Computed values

diamond (C), Se(C), charge +1, spin 1/2, about Cs symmetry, nucleus: Se with 4 C at 1.79 to 1.84 Å, part of the defect and with the most spin by r2SCAN on HSE06 geometries → atomic spin population (Voronoi partitioning) 0.241 electrons
wurtzite AlN (P63mc), Y on Al's site next to a vacancy of Al, charge 0, spin 3/2, about Cs symmetry, nucleus: Y with 5 N at 2.15 to 2.61 Å, part of the defect, 4.28 Å from the atom with the most spin by PBEsol on HSE06 geometries → atomic spin population (Voronoi partitioning) 0.006 electrons
rutile SnO2 (P42/mnm), Al on Sn's site next to Sb on Sn's site, charge +1, spin 1/2, about C1 symmetry, nucleus: Sn with 6 O at 2.06 to 2.09 Å, 3.67 Å from the atom with the most spin by HSE06 → atomic spin population (Voronoi partitioning) -0.001 electrons
monoclinic HfO2 (P21/c), N on O's site next to Y on Hf's site, charge +3, spin 1/2, on the O site with 3 Hf at a mean 2.08 Å, about C1 symmetry, nucleus: Hf with 7 O at 2.03 to 2.49 Å, 3.41 Å from the atom with the most spin by PBEsol on HSE06 geometries → atomic spin population (Voronoi partitioning) 0.009 electrons
zinc-blende InP (F-43m), Mn(In), charge -1, spin 5/2, about Td symmetry, nucleus: P with 4 In at 2.55 to 2.57 Å, 6.43 Å from the atom with the most spin, mean of 12 alike by PBEsol on HSE06 geometries → atomic spin population (Voronoi partitioning) 0.009 electrons
4H-SiC (P63mc), Ga(Si)-V(C) complex, 4H polytype, charge 0, spin 1/2, on the hexagonal site of Si and the quasi-cubic site of C, about Cs symmetry, nucleus: C with 4 Si at 1.88 to 1.91 Å, 1.89 Å from the atom with the most spin by r2SCAN on HSE06 geometries → atomic spin population (Voronoi partitioning) 0.025 electrons
cubic Y2O3 (Ia-3), Zr(Y)-V(Y) complex, charge -1, spin 1/2, on the Y site with 6 O at a mean 2.28 Å and the Y site with 6 O at a mean 2.28 Å, about C1 symmetry, nucleus: Y with 6 O at 2.23 to 2.32 Å, 2.3 Å from the atom with the most spin by DD-PBE0 on HSE06 geometries (remark: this charge is never the stable one) → atomic spin population (Voronoi partitioning) -0.006 electrons
A-La2O3, Ni(La), charge -2, spin 1/2, about C1 symmetry, nucleus: La with 7 O at 2.37 to 2.75 Å, 4.63 Å from the atom with the most spin by r2SCAN on HSE06 geometries → atomic spin population (Voronoi partitioning) 0.004 electrons
HfSiO4 (I41/amd), Si(Hf)-V(O) complex, charge +1, spin 1/2, about Cs symmetry, nucleus: Si with 3 O at 1.62 to 1.63 Å, with the most spin by DD-PBE0 on HSE06 geometries (remark: this charge is never the stable one) → atomic spin population (Voronoi partitioning) 0.593 electrons
wurtzite GaN, F(N)-P(N) complex, charge +1, spin 1/2, about C1 symmetry, nucleus: P with 4 Ga at 2.22 to 2.25 Å, part of the defect, 2.23 Å from the atom with the most spin by r2SCAN on HSE06 geometries (remark: this charge is never the stable one) → atomic spin population (Voronoi partitioning) 0.026 electrons
diamond cubic Si (Fd-3m), S on Si's site next to Te on Si's site, charge +1, spin 1/2, about Cs symmetry, nucleus: Si with 4 Si at 2.35 to 2.36 Å, 3.87 Å from the atom with the most spin by r2SCAN on HSE06 geometries (remark: probably depends on the cell's size; sensitive to the k-mesh) → atomic spin population (Voronoi partitioning) 0.009 electrons
ordered Hf0.5Zr0.5O2 (Pc), N(O)-Ti(Hf) complex, polar orthorhombic phase, Hf and Zr in alternate (001) planes, charge 0, spin 1/2, on the O site with 2 Hf and 1 Zr at a mean 2.11 Å, about C1 symmetry, nucleus: Ti with 1 N at 1.94 Å and 6 O at 2.02 to 2.32 Å, part of the defect, 1.94 Å from the atom with the most spin by PBEsol on HSE06 geometries (remark: this charge is never the stable one) → atomic spin population (Voronoi partitioning) -0.008 electrons
β-Ga2O3 (C2/m), Fe(Ga)-In(Ga) complex, charge 0, spin 5/2, on the Ga site with 6 O at a mean 2.00 Å and the Ga site with 6 O at a mean 2.00 Å, about C1 symmetry, nucleus: Fe with 6 O at 1.94 to 2.12 Å, part of the defect and with the most spin by r2SCAN on HSE06 geometries → atomic spin population (Voronoi partitioning) 4.195 electrons
β-Si3N4, Mg(Si)-P(Si) complex, charge +1, spin 1, about C1 symmetry, nucleus: Si with 4 N at 1.72 to 1.74 Å, 3.54 Å from the atom with the most spin by PBEsol on HSE06 geometries → atomic spin population (Voronoi partitioning) 0.003 electrons
corundum (Al2O3), substitutional vanadium on the Al site, charge +1, spin 1/2, about C1 symmetry, nucleus: V with 6 O at 1.80 to 2.00 Å, part of the defect and with the most spin by DD-PBE0 on HSE06 geometries → atomic spin population (Voronoi partitioning) 0.962 electrons
monoclinic ZrO2 (P21/c), N(O)-Y(Zr) complex, charge -1, spin 1/2, on the O site with 4 Zr at a mean 2.21 Å, about C1 symmetry, nucleus: Zr with 6 O at 2.07 to 2.25 Å and 1 N at 2.25 Å, 2.25 Å from the atom with the most spin by r2SCAN on HSE06 geometries (remark: this charge is never the stable one) → atomic spin population (Voronoi partitioning) -0.009 electrons
zinc-blende GaP, Au(Ga), charge +1, spin 3/2, about Td symmetry, nucleus: P with 4 Ga at 2.36 Å, 9.74 Å from the atom with the most spin, mean of 12 alike by r2SCAN on HSE06 geometries (remark: the ground state is unsure) → atomic spin population (Voronoi partitioning) 0.012 electrons
diamond-cubic Ge, Ga(Ge)-N(Ge) complex, at the measured lattice, charge -1, spin 1/2, about C3v symmetry, nucleus: Ge with 4 Ge at 2.45 to 2.48 Å, 4.21 Å from the atom with the most spin, mean of 6 alike by HSE06 (remark: the cell is far too small for this state; sensitive to the k-mesh) → atomic spin population (Voronoi partitioning) 0.017 electrons, integrated s spin density inside the atomic PAW sphere 0.005 electrons, PAW-sphere p spin population of the atom 0.004 electrons
zinc-blende GaAs (F-43m), Ir(Ga), charge +1, spin 1/2, about C3v symmetry, nucleus: Ga with 4 As at 2.45 to 2.46 Å, 7.02 Å from the atom with the most spin, mean of 3 alike by HSE06 (remark: sensitive to the k-mesh) → atomic spin population (Voronoi partitioning) 0.003 electrons, integrated s spin density inside the atomic PAW sphere 0.001 electrons, PAW-sphere p spin population of the atom 0.002 electrons
zinc-blende SiGe (F-43m), Zn on Si's site, an ordered alloy, charge -1, spin 1/2, about Cs symmetry, nucleus: Si with 4 Ge at 2.40 Å, 6.02 Å from the atom with the most spin, mean of 2 alike by HSE06 (remark: probably depends on the cell's size) → atomic spin population (Voronoi partitioning) 0.013 electrons, integrated s spin density inside the atomic PAW sphere 0.001 electrons, PAW-sphere p spin population of the atom 0.005 electrons, d-orbital spin population in the atom's PAW sphere 0.001 electrons
bixbyite In2O3 (Ia-3), Tc on In's site, charge +3, spin 1/2, on the In site with 6 O at a mean 2.19 Å, about C2 symmetry, nucleus: In with 6 O at 2.10 to 2.39 Å, 3.92 Å from the atom with the most spin, mean of 2 alike by r2SCAN on HSE06 geometries → atomic spin population (Voronoi partitioning) 0.001 electrons